| crystal | space group | case | method | remark | result |
|---|---|---|---|---|---|
| the gas-phase reaction Ir(thd)(C2H4)2 + H2 → IrH(C2H4)2 + Hthd | - | thd: 2,2,6,6-tetramethyl-3,5-heptanedionato | PBE0-D3(BJ) | not checked against measurements; the saddle lies below the separated products; oxidative addition wasn't searched | enthalpy of activation at 298 K (one step, relative to separated reactants) 110.3 kJ mol⁻¹; activation entropy at 298 K and 1 bar for a single step, relative to separated reactants -97 J/(mol K) |
| amorphous InGaZnO4 | - | 15 O atoms (those within 4 Å of the defect) at an O vacancy holding one H (charge +1; as H on metal; the missing O was bonded to 1 In, 2 Ga and 1 Zn; nearest metals Zn at 2.0 Å, Ga at 2.2 Å, In at 2.3 Å, Zn at 3.3 Å and Ga at 3.4 Å) | DFT-r2SCAN | not checked against measurements; a learned potential made the glass; includes a lasting rearrangement of the glass; without the cell's charged background, about 0.2 eV higher per unit of positive charge | initial-state ⟨EB(defect) − EB(no defect)⟩ for the O 1s level of the same atoms 0.04 eV |
| the reaction MoCl5(g) + 13/2 SiH2Cl2(g) → MoSi2(s) + 9/2 SiCl4(g) + 13/2 H2(g) | - | - | CCSD(T) with measured sublimation enthalpies and rev-vdW-DF2's formation energy of the solid | - | ΔH(298 K) of reaction -6.91 eV |
| bixbyite In2O3 | Ia-3 | C migration by the interstitial mechanism, path: the lowest for long-range travel, charge +4 | DFT-PBEsol | not checked against measurements | diffusion energy barrier 1.58 eV |